Simulation summary

At the revTPSS level, a sheet of GeSe (+1.5% uniaxial strain along a shortest lattice vector) shows a hole mass (harmonic mean over directions) of 0.117 m_e. According to PBE+D3, rhombohedral Sb₂Se₂Te (No. 166) ((0001) plane strained biaxially by +2%) (remark: doubtful: the gap is so narrow that the bands may be crossed or inverted) has a calculated smallest direct gap of 0.058 eV. At the revPBE level, trigonal ordered Cd₀.₅Zn₀.₅O (No. 156) ((0001) plane strained biaxially by -0.75%) shows an energy relative to the unstrained cell of 0.580 meV/atom and a mean in-plane stress, positive in tension of -0.775 GPa. According to PET-OMat-S (machine-learned potential), CuAu-ordered Al₀.₅Ga₀.₅As (No. 115) has a volume of 23.7 Å³/atom. According to hybrid DFT (HSE06), Mo2S3Te (P3m1) (+1% uniaxial strain along [11-20]) has a calculated smallest direct gap of 1.094 eV. At the DFT-PBEsol level, SiC (P21) shows a density of 3.212 g/cm³, a mean distance to the nearest neighbour of 1.722 Å, a lattice constant a of 4.501 Å, a lattice constant b of 5.815 Å, a lattice constant c of 4.752 Å and a β of the conventional cell of 90.52 °. In experiments on SiC (6H, P63mc), the density is 3.218 g/cm³ (300 K, X-ray powder diffraction). According to DFT-PBEsol, trigonal ordered In₀.₅Ga₀.₅Sb (No. 156) ((101̄0) plane strained biaxially by -2%) has a lattice constant c of 7.204 Å, a density of 5.772 g/cm³, a mean distance to the nearest neighbour of 2.671 Å, a shortest distance from Ga to its first shell of neighbours of 2.627 Å, a longest distance from Ga to its first shell of neighbours of 2.699 Å and a strain normal to the (10-10) plane of 1.511 %. At the DFT-PBEsol level, SrC2N2Se2 (C2/c) (-3.6% uniaxial strain along [001]) (remark: doubtful) shows a hole mass (harmonic mean over directions) of 2.006 m_e.